First-principles data

Within HSE, wurtsalt ZnZrN2 (P3m1) (temperature: 300) is found to have a lattice thermal conductivity along the c axis at room temperature (BTE, HSE06) of 8.87 W/m·K.